DFT results

r2SCAN gives Sc₆ZrAl (space group Cmmm) an intraband plasma frequency of 1.79 eV, a Fermi velocity vF (rms) of 1.69 ×10⁵ m/s, a product of electrical resistivity ρ and carrier mean free path λ of 27.9 ×10⁻¹⁶ Ω m², a lowest plasma frequency ωp of 1.26 eV, a largest principal plasma frequency of 2.32 eV and a ρ0λ along the best axis of 17.9 ×10⁻¹⁶ Ω m². r2SCAN gives ZrCo₄Pd (space group F-43m) an intraband plasma frequency of 3.41 eV, a Fermi velocity vF (rms) of 2.31 ×10⁵ m/s, a product of electrical resistivity ρ and carrier mean free path λ of 13.0 ×10⁻¹⁶ Ω m² and a transport spin polarization Pt of 45 %.